| formula | space group | functional | energy relative to the zinc blende structure [meV/atom] |
|---|---|---|---|
| wurtzite MgS | P63mc | PET-OMAD-S (machine-learned potential) | -6.93 |